A C atom (in C4H12NOSi; bonded to 2 H, N and C; one of 2 alike) of the adsorbed product of the step O-SiH2(NEt2)* + N2O → O-SiH(NEt2)(OH)* + N2 (earlier: SiH2(NEt2)2 binds at O-H and loses NEt2 as HNEt2) on α-cristobalite SiO₂(101) slab with single (Q3) silanols at a coverage of 4.9 nm⁻² (surface concentration Γ = 0.61 nm⁻²) was studied in r²SCAN ΔSCF on r²SCAN+rVV10 geometries (remark: its lab check passed, but had no case like this; the product may have lower forms), where its C 1s binding energy (referenced to the vacuum level of the adsorbate-free surface, calibrated to one measured line) equals 290.97 eV.